Calculated properties

## orthorhombic AgSb3P12 (#62)
r2SCAN meta-GGA results
average volume per atom: 24.3 Å³/atom

## tetragonal UFe8Al4 (#139)
r2SCAN meta-GGA results
ρ: 7.29 g cm⁻³
energy above the convex hull of competing phases: 81 meV per atom
cohesive energy: 4.53 eV atom⁻¹
DOS at the Fermi level: 0.58 per eV per atom